We ran hybrid DFT (HSE06) on GdCoPb5 (P4/mmm) (on the lattice of GdCoIn5) and found that its magnetic moment is 1.2 μB/atom.